* gas-phase dissociative ionization e⁻ + SiPh → Si + Ph⁺ + 2 e⁻: PBE0-D3(BJ)//ωB97X-D3(BJ) (remark: not checked against measurements) minimum energy thermochemically required for the reaction at 0 K 11.78 eV
* gas-phase ion-pair formation e⁻ + SiH2F(NsBu2) → SiHF(NsBu2)⁺ + H⁻ + e⁻: B2GP-PLYP-D3(BJ)//ωB97X-D3(BJ) (remark: not checked against measurements) minimum energy thermochemically required for the reaction at 0 K 9.50 eV
* NH⁻ + C dissociation channel of electron attachment to an isolated HNC molecule, parent molecule: hydrogen isocyanide: r2SCAN-D4//ωB97X-D3(BJ) (remark: not checked against measurements) minimum energy thermochemically required for the reaction at 0 K 8.54 eV
* Ir(CO)<sub>2</sub>⁺ + H + 2e⁻ channel in electron ionization of gaseous IrH(CO)<sub>2</sub>: r2SCAN-D4//ωB97X-D3(BJ) (remark: not checked against measurements; a ground state's spin is unsure) minimum energy thermochemically required for the reaction at 0 K 11.41 eV